Calculated properties

Ba2Au3InGe4 (space group P-4m2)
functional: r2SCAN meta-GGA
real part of the dielectric function at 633 nm: 1.2
absorptive part ε_2 of the complex permittivity for 633 nm light: 19